Computed values

Within GGA-PBEsol, monoclinic TaCrNb2C4 (space group C2/m, no. 12) is found to have a calculated density of 9.269 g/cm³, a nearest-neighbor distance averaged over all atoms of 2.145 Å, a cell length a of 10.18 Å, a lattice constant b of 3.114 Å, a c-axis lattice parameter of 5.357 Å and a β (conventional cell) of 100.0 °.

orthorhombic tridymite (SiO2) (space group C2221, no. 20) (sheared by +5.4% between the [001] and [100] axes) was studied in HSE (remark: doubtful), where its hole eff. mass (directional harmonic avg.) equals 2.056 mₑ.

rhombohedral Sr2AuO2I (space group R-3m, no. 166) was studied in r²SCAN (remark: without LO-TO splitting), where its ω_max(Γ) equals 591 cm^-1.

Within r²SCAN, NaLaZr2O6 (space group R3) is found to have an effective mass of electrons of 2.10 mₑ.

Within SevenNet-0 (machine-learned potential), HfCuIn (space group P-62m) (remark: doubtful: it relaxed to a cell whose proportions differ from the given one's by over 8%) is found to have a stiffness matrix element C44 of 31.50 GPa, a ν_VRH of 0.425, a longitudinal wave velocity of the polycrystalline aggregate of 3.562 km/s, a shear sound speed (polycrystalline) of 1.283 km/s and an elastic Debye temperature θD of 164.9 K.

orthorhombic ordered Hf0.5Zr0.5MoSi (space group Pmn21, no. 31) was studied in r²SCAN, where its cell length a equals 3.503 Å, its lattice constant b equals 6.960 Å, its c-axis lattice parameter equals 8.196 Å, its calculated density equals 8.606 g/cm³ and its nearest-neighbor distance averaged over all atoms equals 2.589 Å.

Within r2SCAN-L, tetragonal Ta5V3 (space group P4/mmm, no. 123) is found to have a N(E) within ~0.2 eV of EF of 1.651 states/eV per atom.

Within r2SCAN+rVV10, a 2D sheet of ordered MoSSe0.5Te0.5 (remark: doubtful) is found to have a conduction band minimum below the vacuum level of 4.47 eV.

Within HISS, MnPt2Co3 (space group C2/m) (-0.75% uniaxial strain along [010]) is found to have a N(E) within ~0.2 eV of EF of 0.224 states/eV per atom, an electron spin polarization in an energy window around EF of -19.67 % and a maximum spin magnetic moment on a single atom of 4.138 Bohr magnetons.

ZrVS2Se2 (space group P-6m2) was studied in HSE06+D3(BJ), where its theoretical E_gap equals 0.00 eV.

Within MS-B86bl, orthorhombic Pb2Si2CGe3 (space group Cmm2, no. 35) (remark: doubtful: it includes the strain energy of another functional's geometry) is found to have an E_form of 0.46 eV/atom.

Within GGA-PBEsol, tetragonal GdO2 (space group P42/mnm, no. 136) is found to have a calculated density of 6.911 g/cm³, a nearest-neighbor distance averaged over all atoms of 2.218 Å, a cell length a of 5.054 Å, a c-axis lattice parameter of 3.561 Å and a minimum distance from Gd to any other atom of 2.218 Å.